| Compound | Symmetry | Case | Functional | Remark | Result |
|---|---|---|---|---|---|
| 2H-WS2 | P63/mmc | Ru on W's site | hybrid DFT (HSE06) | less sure for a partly filled d or f shell | transition level above valence band (+1/0) 0.31 eV; transition level below conduction band (+1/0) 1.28 eV |
| in-plane Te divacancy in free-standing monolayer GaTe | - | - | hybrid DFT (HSE06) | such values missed their lab check | transition level above valence band (+1/0) 0.39 eV; transition level below conduction band (+1/0) 1.79 eV; transition level relative to the vacuum level (+1/0) -5.34 eV; transition level above valence band (0/-1) 1.35 eV; transition level below conduction band (0/-1) 0.82 eV; transition level relative to the vacuum level (0/-1) -4.38 eV |